crystal; space group; functional; remark; result
Ir2O3F; C2/m; r²SCAN; the magnetic order is undecided; net magnetic moment 0.04 μB/atom
La3NbS5; P63/m; r²SCAN+rVV10; -; net magnetic moment 0.00 μB/atom
SrZr2O5; Cmcm; r²SCAN; -; formation energy -3.54 eV/atom
Ba2GaO3; Cmc21; r²SCAN; the magnetic order is undecided; "largest atomic moment 0.10 μB; magnetisation 0.05 T"
TiV2O6; I4/mmm; r²SCAN+U; -; "density 5.07 g/cm³; energy above competing phases 303 meV/atom"
La3As4; Cm; r²SCAN+rVV10; -; formation energy -1.43 eV/atom
Mn2SnSiO6; Pnma; the learned potential PET-OMATPES, at its own relaxed structure and not DFT's; -; "volume in a learned potential, at its own relaxed structure 12.19 Å³ per atom; formation energy in a learned potential, at its own relaxed structures -2.148 eV per atom; energy above rivals in a learned potential, at its own relaxed structures 115 meV per atom"
SrAl3; Cmcm; r²SCAN; -; net magnetic moment 0.00 μB/atom
Ga6Se; P21/c; r²SCAN; -; formation energy -0.13 eV/atom
CoCrZrO5; P-1; r²SCAN+U; -; formation energy -2.50 eV/atom
Li3Mn4CuP4; P-42m; r²SCAN; -; formation energy -0.66 eV/atom
ErMnGa; Pnma; r²SCAN; -; volume 19.8 Å³/atom